Calculated properties

We ran r²SCAN+rVV10 on Li2Mn2PN (space group P4mm) and found that its crystal density is 3.61 g/cm^3, its energy above the convex hull of competing phases is 144 meV/atom and its E_coh per atom is 3.66 eV atom⁻¹.
When hexagonal IrZr5Sb3 (space group P63/mcm, no. 193) is calculated with r²SCAN, the computed electronic band gap is 0.00 eV.
When monoclinic Cu2Ba3Cs2Sb2S10 (space group C2/m, no. 12) is calculated with r²SCAN+rVV10, the crystal density is 4.55 g/cm^3, the energy above the convex hull of competing phases is -11 meV/atom and the E_coh per atom is 4.05 eV atom⁻¹.
We ran r²SCAN on Tl4BaSI4 (space group I4/m) and found that its net magnetization is 0.00 μB/atom.